First-principles data

Within optB88-vdW//rev-vdW-DF2, the dissociation of MoOI₃* into MoI₃* and O* on Si-terminated hexagonal MoSi₂(101̄1) (remark: this method puts whole depositions too far uphill; the surface itself rearranges) is found to have an energy of reaction with all species adsorbed separately of -0.11 eV.

Within rev-vdW-DF2, SiH₄* + Br* → SiH₃* + HBr* on Mo(110) (remark: not checked against measurements) is found to have an energy of reaction with all species adsorbed separately of 2.19 eV.

Within optB88-vdW//rev-vdW-DF2, the reaction Cu(acac)2* + O* → Cu(acac)* + CH3C(O)2CHC(CH3)O* on Cu(111) (acac: acetylacetonate) (remark: this method puts whole depositions too far uphill) is found to have an energy of reaction with all species adsorbed separately of 0.35 eV.

The reaction Si-CH3 + H2S → Si-SH + CH4 of one molecule with one Si-CH3 bond in amorphous SiCN:H dielectric whose H atomic fraction is 39% (represented by Si₃₆N₂₂C₂₈H₅₄) (one typical site, d(Si–C) = 1.85 Å, ∠Si–C–X = 110°, 111° and 111° to this bond, attacked Si coordination 1 H + 2 N + 1 C, leaving C coordination 3 H + 1 Si) was studied in PBE0-D3(BJ) on r²SCAN+rVV10 geometries (remark: the same calculation in r2SCAN+rVV10 missed its lab check on reaction energies; the glass is a bond-switching model), where its reaction energy E_rxn (w.r.t. the isolated molecule and bare glass, by-product outgassed, negative if downhill) equals -0.88 eV.

Within r²SCAN+rVV10//rev-vdW-DF2, the reaction CH3C* → CH2C* + H* on Al-terminated Al3Ta(110) (remark: not checked against measurements) is found to have an energy of reaction with all species adsorbed separately of 0.54 eV.

Within r²SCAN+rVV10//rev-vdW-DF2, the H-elimination step cyclo[C(CCH)CHCH(O)CHCH]* → cyclo[C(CC)CHCH(O)CHCH]* + H* on an Ru(101̄1) slab (remark: not checked against measurements) is found to have an energy of reaction with all species adsorbed separately of -0.17 eV.

The reaction SiHCl* → Si* + HCl(g) (elimination from an adsorbed fragment; the group's Cl leaves with one of its own H atoms) bridging the two atoms of one dimer (Ge and Ge) on otherwise clean silicon (001)-(2×1) surface whose top atomic layer is germanium (in-plane supercell area 2.36 nm²) was studied in rev-vdW-DF2//r²SCAN+rVV10 (remark: not checked against measurements), where its reaction energy ΔE_r to the isolated products equals 1.99 eV, its reaction energy, final state = products on the surface before desorption equals 1.66 eV and its desorption energy of the volatile product equals 0.33 eV.

The reaction O-H* + Ru(chd)(CO)3 → O-Ru(CO)3(chd·H)* (Ru(chd)(CO)3 = tricarbonyl(1,3-cyclohexadiene)ruthenium) at a full inhibitor layer of butylphosphonic acid (bound by BuPO3H2 + OH* → PC4H10O3* + H2O; 0.7 per nm²) on methylated a-SiO₂ slab modeling SiOCH, bearing 2.8 Si-CH₃ groups and 1.4 OH groups per nm² (in-plane cell area 1.45 nm²) was studied in optB88-vdW//r²SCAN+rVV10 (remark: not checked against measurements; one patch of a glass that a learned potential made; the slab may have a lower form), where its energy of the adsorbed products relative to the separated reactants equals 1.48 eV.

Within rev-vdW-DF2, the reaction SiN(C(CH3)(NCH(CH3)2))(CH(CH3)2)* → iPr-amd* + Si* on Co/Si-terminated CoSi(100) (iPr-amd: N,N'-diisopropylacetamidinate) (remark: not checked against measurements) is found to have an energy of reaction with all species adsorbed separately of -0.47 eV.

the elementary step *Ti(NH)I → *Ti(HI)N on the N/Ti-terminated (100) surface of TiN was studied in optB88-vdW//rev-vdW-DF2 (remark: this method puts whole depositions too far uphill), where its energy of reaction with all species adsorbed separately equals 2.72 eV.

Within rev-vdW-DF2, the reaction Ti(CH3)Cl3* → Ti(CH3)Cl2* + Cl* on Si-terminated C54-TiSi2(111) (remark: this method puts whole depositions too far uphill; a pose that displaces a surface atom is lower) is found to have an energy of reaction with all species adsorbed separately of 0.23 eV.

Within RPBE//rev-vdW-DF2, the reaction CH2CC* → CHCC* + H* on Al/Co-terminated CoAl(110) (remark: not checked against measurements) is found to have an energy of reaction with all species adsorbed separately of 0.39 eV.

The reaction Ru(acac)2(CO)2 → Ru(acac)(CO)2* + acac* (Ru(acac)2(CO)2 = bis(acetylacetonato)dicarbonylruthenium) on Cu₂O(100) surface bearing 5.6 bridging OH groups per nm², representing the native oxide of copper (in-plane cell area 1.43 nm²) was studied in r²SCAN+rVV10 (remark: not checked against measurements), where its energy of the adsorbed products relative to the separated reactants equals -0.39 eV.

The reaction Hf(MeCp)2Me2 → Hf(MeCp)2Me* + Me* (Hf(MeCp)2Me2 = dimethylbis(methylcyclopentadienyl)hafnium) on amorphous Al2O3 with 7.2 OH per nm² (2.22 nm² cell) was studied in optB88-vdW//r²SCAN+rVV10 (remark: not checked against measurements; one patch of a glass that a learned potential made; the slab has a lower form), where its reaction energy with the products still adsorbed and the surface annealed, referenced to the separated reactants equals -0.52 eV.

Within optB88-vdW//rev-vdW-DF2, the reaction Ti(N(CH3)2)2(CH3)Cl* → Ti(N(CH3)2)2Cl* + CH3* on Al-terminated Al3Ti(110) (remark: this method puts whole depositions too far uphill) is found to have an energy of reaction with all species adsorbed separately of -0.11 eV.

the reaction AlClI* → AlI* + Cl* on Al/Sc-terminated Al3Sc(111) was studied in RPBE//rev-vdW-DF2 (remark: this method puts whole depositions too far uphill), where its energy of reaction with all species adsorbed separately equals -0.10 eV.

Within HSE06-D3(BJ)//r²SCAN+rVV10, the reaction Si-H* + Si2H6 → Si-SiH3* + SiH4 on Si(110) surface with each topmost Si atom capped by one hydrogen atom (in-plane cell area 1.25 nm²) (remark: not checked against measurements) is found to have an energy of the adsorbed products relative to the separated reactants of -0.53 eV, an overall reaction energy, separated reactants to separated products of -0.31 eV and a ΔE_des (gaseous product) of 0.23 eV.

the decomposition of surface-bound C₂H₂ to surface-bound CHC and hydrogen adatom on Rh(111) was studied in RPBE//rev-vdW-DF2 (remark: not checked against measurements), where its energy of reaction with all species adsorbed separately equals 0.39 eV.

Within rev-vdW-DF2//r²SCAN+rVV10, the reaction [C5H5N]H* + Hf(NMe2)4 → [C5H5N]Hf(NMe2)3* + HNMe2 (Hf(NMe2)4 = tetrakis(dimethylamido)hafnium) at a full inhibitor layer of pyridine (bound by pyridine + H* → C5H6N*; 1.4 per nm²) on a-TiO₂ with a surface OH coverage of 4.1 per nm² (in-plane cell area 1.46 nm²) (remark: not checked against measurements; one patch of a glass that a learned potential made; the reference layer relaxed to a lower form) is found to have an energy of the adsorbed products relative to the separated reactants of -1.47 eV and an overall reaction energy, separated reactants to separated products of -1.11 eV.

Within optB88-vdW//rev-vdW-DF2, the reaction AlH(CH3)2* → Al(CH3)2* + H* on Al-terminated θ-CuAl2(001) precovered with 2.2 acac per nm² (1.83 nm² cell, acac: acetylacetonate) (remark: this method puts whole depositions too far uphill; the surface itself rearranges; the layer rearranges into a lower form than its reference; the layer has a lower arrangement that the search missed) is found to have an energy of reaction with all species adsorbed separately of -0.08 eV.

the reaction CH3NH* → CH3N* + H* on N-terminated ε-TaN(10-11) was studied in rev-vdW-DF2 (remark: not checked against measurements), where its energy of reaction with all species adsorbed separately equals -0.74 eV.

Within r²SCAN+rVV10, the etch step *AgCl + *Cl → AgCl2(g) (the Ag is an adatom, and takes Cl from the terrace) on Ag(111) with 3.5 Cl/nm² on the terrace (1.15 nm² slab cell) (remark: not checked against measurements; the product is barely a minimum) is found to have a ΔE_r for forming the adsorbed products, before they desorb of -0.01 eV.

Within rev-vdW-DF2, CH₃N(CH₂)CCHN(CH₂)CH₂* -> CH₃N(CH)CCHN(CH₂)CH₂* + H* on δ-Ni₂Si(100) with Ni termination, in the b < a < c setting (remark: not checked against measurements) is found to have an energy of reaction with all species adsorbed separately of 0.20 eV.

Within r²SCAN on r²SCAN+rVV10 geometries, the reaction Zr-O + H2 → Zr-H + H-O of one molecule with one Zr-O bond in ZrO₂ in the amorphous state (one scissile bond of 2.01 Å selected for a low-lying transition state, with 7 O around the target Zr and 2 Zr around the leaving O, whose other bond is at 150° to it) (remark: the same calculation in r2SCAN+rVV10 missed its lab check on reaction energies; a learned potential made the glass; other bonds change too; the search is unsure in glasses with a metal; the attacked bond doesn't fully break) is found to have a product-state energy with the free molecule plus empty glass as the zero of energy (negative = more stable) of 0.56 eV.

Within r²SCAN+rVV10//rev-vdW-DF2, H atom transfer from adsorbed CH₃CH₂CH₂C to the Si-terminated NbSi₂(101̄2) surface, leaving CH₃CH₂CHC* (remark: not checked against measurements) is found to have an energy of reaction with all species adsorbed separately of -0.06 eV.

Within ωB97M-V//r²SCAN+rVV10, the reaction SiF4(g) → SiF3* + F* (dissociative adsorption; SiF3 goes to the C atom and F to the Si atom) at an atom of a step's edge and a top atom bonded to it (bare Si and bare C) on otherwise H-terminated 4H-SiC(0001̄) with bilayer steps (in-plane supercell area 2.62 nm²) (remark: not checked against measurements) is found to have a reaction energy ΔE, separated reactants → product of -3.65 eV.

Within r²SCAN+rVV10, the reaction Si-O + H2O → Si-OH + H-O of one molecule with one Si-O bond in borophosphosilicate glass with three B and two P to 14 Si (modelled as Si28B6P4O75) (at one 1.62 Å bond picked for a low transition state, with the attacked Si bonded to 4 O, and the leaving O to 2 Si at an angle of 133° to the bond) (remark: this method missed its lab check on reaction energies; the glass is a bond-switching model) is found to have a product-state energy with the free molecule plus empty glass as the zero of energy (negative = more stable) of -0.58 eV.

Within r²SCAN+rVV10//rev-vdW-DF2, the dissociation step c-CH(SiI₃)CHCHCHCH(ad) → c-C5H5(ad) + SiI₃(ad) on the Si-terminated (011) facet of IrSi (axis convention b < a < c) (remark: not checked against measurements) is found to have an energy of reaction with all species adsorbed separately of -1.11 eV.

Within RPBE//rev-vdW-DF2, RuSi(110) (CsCl type, Ru/Si-terminated): cyclo[CH(SiCl)CHCHCHCH]* → cyclo[CH(Si)CHCHCHCH]* + Cl* (remark: not checked against measurements) is found to have an energy of reaction with all species adsorbed separately of 1.08 eV.

the reaction Al(N(CH3)2)2(Cp)* → Al(N(CH3)2)2* + (Cp)* on Al-terminated γ-TiAl(110) was studied in rev-vdW-DF2 (remark: this method puts whole depositions too far uphill), where its energy of reaction with all species adsorbed separately equals -0.27 eV.

Within r²SCAN+rVV10//rev-vdW-DF2, the reaction IrCp(CO)* → Ir(CO)* + (Cp)* on Al/Ir-terminated IrAl(110) (remark: this method puts whole depositions too far uphill) is found to have an energy of reaction with all species adsorbed separately of 0.61 eV.

Within ωB97M-V//r²SCAN+rVV10, the reaction O-H* + butanal → O-(butanal·H)* on a-HfO₂ with a surface OH coverage of 6.7 per nm² (in-plane cell area 1.19 nm²) (remark: not checked against measurements; includes a surface proton's move; one patch of a glass that a learned potential made; other bonds change too) is found to have an energy of the adsorbed products relative to the separated reactants of -0.60 eV.